Computed values

formula  system  theory  remark  shortest bond from adsorbate Co to surface Al [Å]  shortest bond from adsorbate Cl to surface Al [Å]  Co-Cl bond length within the adsorbate [Å]
CoCl on the Al-precovered (14.3 atoms nm⁻²), Al/Co-terminated CoAl(110) surface  0.91 nm² cell  rev-vdW-DF2  the surface itself rearranges; an adsorbed state may be short-lived  2.25  2.27  2.30